Computed values

Calculations on Zn4HgTe5 (space group R3m, #160) with DFT (PBEsol) yield a volume of 29.2 Å³/atom.